- CaZnPb (P6_3mc): r2SCAN with spin–orbit coupling (remark: The undoped crystal's own electrons and holes change the coefficient by 10 μV/K or more up to 10²⁰ per cm³ at 300 K, up to 10²⁰ at 600 K and up to 10²¹ at 900 K, and the second set's often at heavier doping and lower temperature too. Those values, of which some even have their sign reversed, hang on the overlap, and on giving electrons and holes the same relaxation time. r2SCAN can close a real gap. HSE06 gives these bands no gap) undoped conductivity over relaxation time (300 K) 57 ×10¹⁸ per Ω m s, undoped conductivity over relaxation time (600 K) 58 ×10¹⁸ per Ω m s, undoped conductivity over relaxation time (900 K) 62 ×10¹⁸ per Ω m s
- Ta2Pt3S8 (Pbam): r2SCAN with spin–orbit coupling (remark: The undoped crystal's own electrons and holes change the coefficient by 10 μV/K or more up to 10¹⁸ per cm³ at 600 K and up to 10¹⁹ at 900 K, and the second set's often at heavier doping and lower temperature too. Those values, of which some even have their sign reversed, hang on the gap, and on giving electrons and holes the same relaxation time. r2SCAN usually makes a gap too narrow. HSE06 gives these bands a gap of 1.15 eV) undoped conductivity over relaxation time (600 K) 0.0034 ×10¹⁸ per Ω m s, undoped conductivity over relaxation time (900 K) 0.078 ×10¹⁸ per Ω m s